Calculated properties

| Compound | System | Theory | Remark | Adsorption energy of the intact molecule, negative when bound [eV] |
|---|---|---|---|---|
| pristine Ru(0001) | H2O adsorbed on a full inhibitor layer of methanesulfonic acid (bound by MeSO3H → CH3SO3* + ½ H2; 5.7 per nm²), 1.57 nm² periodic slab model | RPBE//r²SCAN+rVV10 | r2SCAN+rVV10 missed its lab check on layers' densities and losses; the reference surface relaxed to a lower form | -0.31 |
| NH-covered TiN(111) with one group on every site that the next nitrogen layer would occupy | MoOCl4 adsorbed, 0.93 nm² periodic slab model | RPBE//r²SCAN+rVV10 | not checked against measurements; crowded by its periodic images; the adsorbed molecule is an ion | -1.41 |
| amorphous HfO₂ surface with an OH density of 6.7 nm⁻² | trimethylindium adsorbed on a full inhibitor layer of (dimethylamino)trimethylsilane (bound by SiMe3(NMe2) + H* → SiC3H9* + C2H7N; 2.5 per nm²), 1.19 nm² periodic slab model | ωB97M-V//r²SCAN+rVV10 | not checked against measurements; one patch of a glass that a learned potential made | -0.89 |
| pristine Cu(111) | (cyclopentadienyl)trimethoxohafnium adsorbed on a full inhibitor layer of aniline (bound by aniline → C6H6N* + ½ H2; 5.4 per nm²), less one molecule per cell,, 1.48 nm² periodic slab model | rev-vdW-DF2//r²SCAN+rVV10 | not checked against measurements | -0.50 |